First-principles data

1. non-crystalline 38.9ZnO·33.3SnO$_2$·11.1In$_2$O$_3$·16.7SiO$_2$: r2SCAN+rVV10 (remark: a learned potential made the glass) density (d) 5.657 g cm⁻³, Young's modulus (Y) 103 GPa, mean coordination of the cations 5.01, mean nearest-neighbour bond distance 2.012 Å, formation energy E$_f$ -1.91 eV/atom
2. non-crystalline 61.5HfO$_2$·18.3La$_2$O$_3$·20.1TiO$_2$: r2SCAN+rVV10 (remark: a learned potential made the glass) density (d) 7.512 g cm⁻³, Young's modulus (Y) 115 GPa, mean coordination of the cations 6.43, mean nearest-neighbour bond distance 2.218 Å, formation energy E$_f$ -3.69 eV/atom
3. non-crystalline 54.5HfO$_2$·16.2Al$_2$O$_3$·13.6La$_2$O$_3$·15.6ZrO$_2$: r2SCAN+rVV10 (remark: a learned potential made the glass) density (d) 6.942 g cm⁻³, Young's modulus (Y) 128 GPa, mean coordination of the cations 6.03, mean nearest-neighbour bond distance 2.157 Å, formation energy E$_f$ -3.63 eV/atom
4. non-crystalline 56SiO$_2$·34.1CaO·9.9P$_2$O$_5$: r2SCAN+rVV10 (remark: a learned potential made the glass) density (d) 2.586 g cm⁻³, Young's modulus (Y) 57.3 GPa, mean coordination of the cations 4.66, mean nearest-neighbour bond distance 1.913 Å, formation energy E$_f$ -3.00 eV/atom